Calculated properties

compound	space group	case	theory	result
ordered HfS0.4Se1.2Te0.4	P3m1, trigonal	point defect P_Te (site 1 of 2), on 1 of 6 sublattice sites	HSE06+D3(BJ)	electronic DOS in a window of about ±0.4 eV centered on the Fermi energy 0.077 states/eV per atom
Ba-Ni-Ga compound BaNi2Ga2	I4/mmm, tetragonal	point defect Vac_Ni[0], cell size N_atoms = 25	r²SCAN	electronic DOS in a window of about ±0.4 eV centered on the Fermi energy 0.639 states/eV per atom
W-Pt compound WPt3	Pmmn, orthorhombic	point defect Vac_W[0], cell size N_atoms = 32	r²SCAN	electronic DOS in a window of about ±0.4 eV centered on the Fermi energy 0.630 states/eV per atom
Y-Au-Ga compound YAuGa6	P4/mmm, tetragonal	point defect Pt_Au, on 1 of 4 sublattice sites	HSE	electronic DOS in a window of about ±0.4 eV centered on the Fermi energy 0.238 states/eV per atom
PtCu	Pmc21	-	v2-sregTM	electronic DOS in a window of about ±0.4 eV centered on the Fermi energy 0.696 states/eV per atom
ordered YGa1.5Al1.5	Pmmm, orthorhombic	point defect Ga_Y[0], cell size N_atoms = 32	r²SCAN	electronic DOS in a window of about ±0.4 eV centered on the Fermi energy 0.366 states/eV per atom
Ti-Ta-In compound Ti3TaIn2	P4/mmm, tetragonal	point defect Hf_Ta, on 1 of 4 sublattice sites	r²SCAN+SOC	electronic DOS in a window of about ±0.4 eV centered on the Fermi energy 0.877 states/eV per atom
chromium palladium phosphide CrPd5P	P4/mmm, tetragonal	point defect Cr_i[0], cell size N_atoms = 28	HSE	electronic DOS in a window of about ±0.4 eV centered on the Fermi energy 0.302 states/eV per atom; spin polarization P close to the Fermi level 46.88 %; total magnetization of the cell 19.23 μB; highest spin magnetic moment among all atomic sites 3.746 μB
lanthanum ruthenium rhodium germanide La2Ru3RhGe4	P-4m2, tetragonal	point defect Vac_La[0], cell size N_atoms = 30	r²SCAN+SOC	electronic DOS in a window of about ±0.4 eV centered on the Fermi energy 0.462 states/eV per atom
Ag6Cu	I4/mmm	Au substituting for Ag (site 1 of 3), 1 in 30	r²SCAN	electronic DOS in a window of about ±0.4 eV centered on the Fermi energy 0.262 states/eV per atom
Fe-Pt-Pd-Cu compound FePtPdCu	I-4m2, tetragonal	-	r²SCAN	electronic DOS in a window of about ±0.4 eV centered on the Fermi energy 0.403 states/eV per atom; spin polarization P close to the Fermi level -39.92 %; highest spin magnetic moment among all atomic sites 3.467 μB
Hf6RuGa2	P-62m	Cd substituting for Ga, 1 in 6	HSE	electronic DOS in a window of about ±0.4 eV centered on the Fermi energy 0.783 states/eV per atom